First-principles data

Crystal; Space group; System; Theory; Remark; Result
Y-Rh-Ga compound Y2RhGa3; P63/mmc; (10-10) facet, 14.2 Å slab; vdW-DF2; doubtful: it includes the strain energy of another functional's geometry; surface energy σ 0.71 J/m^2
Ca-Nb-Ru compound CaNb2Ru3; P4/mmm; Mo atom occupying a Nb lattice site, 1/8 substitution; r2SCAN+rVV10; -; ΔE_sub 1.46 eV
pentatantalum trisilicide; Fmmm; In atom occupying a Si lattice site (10-fold site), 1/12 substitution; MS-PBEl; doubtful: it includes the strain energy of another functional's geometry; ΔE_sub 1.77 eV
Y-Fe-Ga compound Y2FeGa6; -; (111) slab, thickness ≈ 15 Å, indices referred to the ordered cell, Al substituted for the outermost Ga; PBEsol+DMFT; -; theoretical energy gap 0.00 eV